Calculations on Ga2AlN3 (P3m1) with DFT (PBEsol) yield a lattice constant a of 3.154 Å, a lattice constant c of 7.725 Å, a density of 5.200 g/cm³, a mean distance to the nearest neighbour of 1.919 Å, a shortest distance from N to its first shell of neighbours of 1.889 Å and a longest distance from N to its first shell of neighbours of 1.960 Å.